First-principles data

According to MACE-MPA-0 (machine-learned potential), the neutral H interstitial in K2Zn3O4 (potassium zinc oxide) (C2/c) (vs. pure elements, 36 atoms/cell) has a defect formation energy of 0.1 eV.

At the MACE-MPA-0 (machine-learned potential) level, a neutral Pt-on-La antisite (14-fold site) in La3Pt2 (R-3) (30-atom cell, La-rich) shows a defect formation energy of 1.4 eV.

At the DFT-PBEsol level, a neutral C vacancy in YbNiC2 (Amm2) (32-atom cell, from the pure elements) shows a defect formation energy of 2.2 eV.

According to MACE-MPA-0 (machine-learned potential), the neutral O interstitial in intermetallic Sr3Au4Cu2 (C2/m) (vs. pure elements, 27 atoms/cell) has a defect formation energy of -2.7 eV.

According to DFT (LDA), a neutral Te vacancy in platinum ditelluride (Pa-3) (Pt-rich environment, 24 atoms per supercell) (remark: doubtful: it includes the strain energy of another functional's geometry) has a defect formation energy of 1.7 eV.

At the DFT (r2SCAN) level, a neutral Hg vacancy (site 1 of 2) in Hg3Zn4S7 (I-4m2) (28-atom cell, from the pure elements) shows a defect formation energy of 2.9 eV.

At the DFT-PBEsol level, a neutral Ag self-interstitial in intermetallic Ag14GaSn (Amm2) (vs. pure elements, 32 atoms/cell) shows a defect formation energy of 2.1 eV.

According to DFT-PBEsol, a neutral Fe vacancy in LiFePb2O6 (lithium iron lead oxide) (R3) (vs. pure elements, 40 atoms/cell) has a defect formation energy of 5.5 eV.

According to DFT-PBEsol, a neutral Fe vacancy in intermetallic FeCo7 (Fm-3m) (Fe-rich environment, 32 atoms per supercell) has a defect formation energy of 2.1 eV.

According to r2SCAN+rVV10, the neutral N interstitial in intermetallic HfCo4Ag (F-43m) (vs. pure elements, 24 atoms/cell) (remark: doubtful: it includes the strain energy of another functional's geometry) has a defect formation energy of 0.5 eV.

At the r2SCAN+SOC level, a neutral Hg-on-Zn antisite in Hg3ZnS2Se2 (Cmm2) (32-atom cell, from the pure elements) (remark: doubtful: it includes the strain energy of another functional's geometry) shows a defect formation energy of 1.2 eV.

According to MS-B86bl, a neutral Ge vacancy in TiNi6Ge (titanium nickel germanide) (P4/mmm) (vs. pure elements, 32 atoms/cell) (remark: doubtful: it includes the strain energy of another functional's geometry) has a defect formation energy of 3.1 eV.